{"formula": "MgCdSn2Bi4", "sg": "I-4", "xc": "DFT-r2SCAN", "ΔHf [eV/atom]": 0.00}
{"formula": "tetragonal La2PSe", "sg": "P4/mmm", "xc": "r2SCAN+D3(BJ)", "ΔHf [eV/atom]": -2.12}
{"formula": "hexagonal CuCN", "sg": "P6mm", "lab value": "CuCN (phase not stated): formation enthalpy 96.2 kJ/mol (298 K)", "xc": "PBEsol+D3(BJ)", "ΔHf [eV/atom]": 0.53}
{"formula": "orthorhombic KTlInTaSe4", "sg": "I222", "xc": "DFT (LDA)", "ΔHf [eV/atom]": -0.73}
{"formula": "Ga5AgS8", "sg": "F-43m", "xc": "PET-MAD-S 1.6 (machine-learned potential)", "ΔHf [eV/atom]": -0.67}
{"formula": "Ag5Pt", "sg": "Cmmm", "xc": "DFT-r2SCAN", "ΔHf [eV/atom]": -0.02}
{"formula": "Be2Hg4Se5Te", "sg": "P3m1", "xc": "DFT (LDA)", "remark": "doubtful: it includes the strain energy of another functional's geometry", "ΔHf [eV/atom]": -0.21}
{"formula": "tetragonal Ta3Sc2Zn", "sg": "P4/mmm", "xc": "DFT (LDA)", "ΔHf [eV/atom]": 0.13}
{"formula": "orthorhombic Ca2Rh2Zn", "sg": "Immm", "xc": "r2SCAN+SOC", "ΔHf [eV/atom]": -0.49}
{"formula": "CuHg2GaSe4", "sg": "I-42m", "xc": "DFT-r2SCAN", "ΔHf [eV/atom]": -0.40}
{"formula": "InGaS2", "sg": "R3m", "xc": "rVV10", "ΔHf [eV/atom]": -0.66}
{"formula": "HfIn3N4", "sg": "Pm-3m", "xc": "DFT-r2SCAN", "ΔHf [eV/atom]": -0.27}